Computed values

compound  space group  functional  volume [Å³ per atom]
Si10VW4  Fmmm  PET-OMat-S (machine-learned potential)  14
Ru2ScZr  Fm-3m  r²SCAN  17
LaPd  P21/m  r²SCAN  26
Cr2Nb2TiV2  C2/m  MACE-MPA-0 (machine-learned potential)  15